crystal  space group  system  theory  remark  ω$_{max}$(Γ) [cm-1]
Zn$_2$LaMg$_2$  I4/mmm  -  SevenNet-l3i5 (machine-learned potential)  without LO-TO splitting  236
MoTa$_2$  Cmcm  -  EAM (force field)  without LO-TO splitting  219
ordered Mg$_{0.25}$Zn$_{0.75}$Se$_{0.5}$Te$_{0.5}$  P3m1  -  DFT-HSE06  without LO-TO splitting  303
TiNiIrSn  I-4m2  on the lattice of TiIrRhSn  SevenNet-0 (machine-learned potential)  without LO-TO splitting  176
GaCuHf$_4$  I422  -  DFT-PBEsol  without LO-TO splitting  282
K$_3$TeO$_4$Cl  P-43m  -  DFT-PBEsol  without LO-TO splitting  760
Pb$_3$Sn$_3$Si$_2$  P3m1  -  DFT (LDA)  without LO-TO splitting  416
V5Fe  P4/mmm  -  HSE12s  without LO-TO splitting  353